Compound & Space group & Case & Method & Remark & Result \\
\hline
(101) surface of α-cristobalite SiO$_2$ at an initial F coverage of 4.9 nm⁻² and an added HF coverage of 3.7 nm⁻² & - & removal of one surface atom as H2O(g), lateral cell area of 1.63 nm² & RPBE//r²SCAN+rVV10 & not checked against measurements; a rebuilt layer, which a real surface needn't reach; an upper bound & energy required for removal at the least strongly held site found, any ligands being taken from the surface -0.07 eV \\
the C54 TiSi2(001) / about 10 Å of melt-quenched TiN / C54 TiSi2(001) junction & - & the lowest in energy of 3 small samples, listed from the bottom up, close-packed rows parallel, with a the shortest axis and c the longest & DFT-PBEsol & the same calculation in r2SCAN missed its lab check; a learned potential made the glass; the parted faces rebuild & relaxed separation work at the cut weakest under rigid separation 2.33 J/m^2 \\
the gas-phase dissociative ionization e⁻ + NI → N + I⁺ + 2 e⁻ & - & - & r²SCAN-D4//ωB97X-D3(BJ) & not checked against measurements & minimum energy thermochemically required for the reaction at 0 K 12.27 eV \\
Ru(dmbd)(CO)2 adsorbed on Ru(10-11) & - & dmbd: 2,3-dimethylbutadiene & rev-vdW-DF2 & - & shortest Ru(adsorbate)–Ru(surface) bond length 2.66 Å; closest C(ads)–Ru(surf) contact 2.03 Å; closest O(ads)–Ru(surf) contact 2.18 Å; d$_{max}$(Ru-C) within the adsorbate 2.26 Å; maximum C–C bond distance in the adsorbate 1.50 Å; d$_{max}$(C-O) within the adsorbate 1.31 Å \\
isolated system of one neutral neon atom and one neutral hafnium atom & - & ΔE = E$_{pair}$ − ΣE_atom, lowest electronic state identified & scalar-relativistic LDA & not checked against measurements & interaction potential at an internuclear distance of 0.6 Å 565.9 eV; interaction potential at an internuclear distance of 0.7 Å 319.0 eV \\
otherwise uncovered Si$_{0.5}$Ge$_{0.5}$(001)-2×1, commensurate with the silicon lattice at −2.0% strain & - & reaction H* + H* → H2(g) (recombinative desorption) at neighbouring atoms of two dimers in one row (Si-H and Si-H), 2.36 nm² slab cell & r²SCAN+rVV10 & one random arrangement of the alloy & change in activation barrier due to zero-point energy -0.13 eV; zero-point vibrational energy (ZPVE) correction to the reaction energy for forming the separated products -0.16 eV \\
B19 MoRh & Pmma & - & r²SCAN with spin–orbit coupling + Boltzmann transport & the same calculation in r2SCAN missed its lab check; the phonons aren't converged; the lattice has imaginary phonons at 295 K in one or more functionals & a-axis phonon-limited resistivity at 673 K 35.5 micro-ohm cm; electrical resistivity due to phonon scattering at 673 K, current along b 28.3 micro-ohm cm; electron-phonon resistivity at 673 K along [001] 31.7 micro-ohm cm; orientationally averaged phonon-limited resistivity at 673 K 31.6 micro-ohm cm \\
Pca2₁ Hf$_{0.5}$Zr$_{0.5}$O$_2$ with 6.25% Ge on the cation sites & - & film orientation (111), +2% biaxial strain, Hf$_{15}$Zr$_{15}$Ge$_2$O$_{64}$ simulation cell, one quasi-random structure & r²SCAN+rVV10 & not checked against measurements & mean static dielectric constant at fixed strain 27.8; static dielectric constant normal to the film at fixed strain 27.7; average high-frequency dielectric constant ε$_∞$ 4.82; static dielectric tensor component ε$_{11}$ at fixed strain, with 1 along the long axis a 19.9; ε$_b$ at fixed strain (static) 30.4; ε$_{33}$^S (static, polar axis c) 33.2 \\